Simulation summary

Compound, Symmetry, Functional, Incompressibility [GPa]
triclinic B2P2H7F3, #1, r2SCAN+rVV10, 11